Compound  Space group  System  Theory  Remark  ω_max(Γ) [cm-1]  expt.
orthorhombic CsRbAuBr4  Pmmm, No. 47  -  MACE-MPA-0 (machine-learned potential)  without LO-TO splitting  166  -
tetragonal AuIn3As2Se2  P-4m2, No. 115  -  DFT (r2SCAN)  without LO-TO splitting  221  -
trigonal RbMgIrCl6  P312, No. 149  -  DFT (r2SCAN)  without LO-TO splitting  326  -
trigonal Ca2SnTe3  P-3m1, No. 164  -  MACE-MPA-0 (machine-learned potential)  without LO-TO splitting  201  -
Hf2GeSiO8  P-4m2  +1.5% biaxial strain in the (001) plane  DFT (PBEsol)  without LO-TO splitting  838  -
tetragonal C4H8I4Sn  P-421c, No. 114  at 3 GPa  r²SCAN+D3(BJ)  without LO-TO splitting  3192  -
tetragonal CoPtCu3Al3  P4mm, No. 99  -  DFT (PBEsol)  without LO-TO splitting  382  -
orthorhombic SrCu3InTe4  Ama2, No. 40  -  SevenNet-l3i5 (machine-learned potential)  without LO-TO splitting  176  -
monoclinic C6F4Cl2  P21/c, No. 14  -  PET-MAD-S 1.6+D3(BJ) (machine-learned potential)  without LO-TO splitting  1584  -
tetragonal Ag3TlGa2Se6  I-4, No. 82  -  PET-MAD-S 1.6 (machine-learned potential)  without LO-TO splitting  245  -
rhombohedral MgAl2SiO6  R-3, No. 148  -  DFT (PBEsol)  without LO-TO splitting  788  -
cubic TaCu3  Fm-3m, No. 225  -  DFT (PBEsol)  without LO-TO splitting  223  -
tetragonal La2GaTe  P4/mmm, No. 123  -  PET-MAD-S 1.6 (machine-learned potential)  without LO-TO splitting  150  -
tetragonal CaGa2Sb  P4/mmm, No. 123  -  SevenNet-l3i5 (machine-learned potential)  without LO-TO splitting  155  -
orthorhombic Cd2SnO4  Fddd, No. 70  -  SG4  without LO-TO splitting  656  -
C8H7Cl4N2O2  P21/m  -  rVV10  without LO-TO splitting  3395  -
tetragonal XeF2  I4/mmm, No. 139  at 4 GPa  HSE06+D3  without LO-TO splitting  530  -
monoclinic V8CrMo  C2/m, No. 12  -  DFT (PBEsol)  without LO-TO splitting  288  -
rhombohedral ordered Mg0.25Cd0.25Zn0.5O  R3m, No. 160  -  DFT (PBEsol)  without LO-TO splitting  596  -
tetragonal IrCu12Ga3  P4/mmm, No. 123  -  SevenNet-0 (machine-learned potential)  without LO-TO splitting  217  -
Ag2POF5  Imm2  -  SevenNet-0+D3(BJ) (machine-learned potential)  without LO-TO splitting  947  -
B2 W0.5Mo0.5  -  biaxially strained by +2% in the (001) plane  DFT (PBEsol)  without LO-TO splitting  180  -
K2RuCl6  P-3m1  -  SevenNet-l3i5 (machine-learned potential)  doubtful: it relaxed to a cell whose proportions differ from the given one's by over 8%; without LO-TO splitting  309  -
LiZnAs  P63mc  -  PET-OMat-S (machine-learned potential)  without LO-TO splitting  291  -
tetragonal S  I4/mmm, No. 139  at 3 GPa  HSE06+D3(BJ)  without LO-TO splitting  786  S (orthorhombic (rhombic), Fddd) at ambient pressure: highest zone-centre phonon = 473 cm⁻¹ (polycrystal, 300 K, Raman-active Ag internal mode, Raman scattering)
monoclinic La3Sc3P2As3Sb  Cm, No. 8  -  PET-MAD-S 1.6 (machine-learned potential)  without LO-TO splitting  302  -
cubic V7Co  Im-3m, No. 229  -  PET-OMat-S (machine-learned potential)  without LO-TO splitting  289  -
KCu2PO4  I-42m  -  MACE-MPA-0 (machine-learned potential)  without LO-TO splitting  905  -
orthorhombic Y8C2BiAs3  Amm2, No. 38  -  PET-OMat-S (machine-learned potential)  without LO-TO splitting  544  -
orthorhombic Lu2Cu2SrPbS6  Amm2, No. 38  -  MACE-MPA-0 (machine-learned potential)  without LO-TO splitting  292  -
tetragonal WRu5Al4  P4/mmm, No. 123  -  PET-OMAD-S (machine-learned potential)  without LO-TO splitting  357  -
hexagonal HfAuB4  P6/mmm, No. 191  -  DFT (PBEsol)  without LO-TO splitting  838  -